Computed values

Na2CdPb intermetallic (F-43m, #216) by PBE => E_f -0.16 eV/atom
C2EuO6Sr (R3m, #160) by r2SCAN+U, with Eu²⁺ and U = 5 eV => band gap calculated using r²SCAN+U with explicit 4f electrons 3.06 eV
CuCoF6 (P321) by r2SCAN => maximum on-site magnetic moment 1.11 μB, Js 0.00 T, E(lowest non-FM order) − E(FM) -89 meV per magnetic atom
MgPb5 (R-3) by r2SCAN => E_f 0.02 eV/atom
barium zinc germanide BaZn2Ge4 (I4/mmm, #139) by PBE => calculated density 5.32 g/cc, formation energy ΔEcp relative to the most competing phases 110 meV per atom, E_coh 2.89 eV/atom, density of states at the Fermi level 0.34 per eV per atom
rubidium silver iron chloride Rb2AgFeCl6 (Fm-3m, #225) by r2SCAN+rVV10 => E_f -1.59 eV/atom
nickel beryllium arsenide Ni4BeAs (P-6, #174) by r2SCAN => calculated energy band gap 0.00 eV
ThIr2Ge2 (I4/mmm) by r2SCAN => shear modulus 97 GPa, elastic modulus (E) 247 GPa